crystal, space group, method, remark, result
AgIn₂, #123, optB88-vdW, doubtful, average band velocity magnitude at E_F 10.71 10⁵ m/s
LaRu3B2, P6/mmm, GAM, -, density of electronic states g(E) within roughly 0.2 eV on either side of the Fermi level 0.711 states/eV per atom
Au₂GeMgSr, #44, HSE06 hybrid DFT, -, calculated electronic band gap 0.00 eV
NSb, #12, r2SCAN+D3(BJ), -, volume 30.2 Å3/atom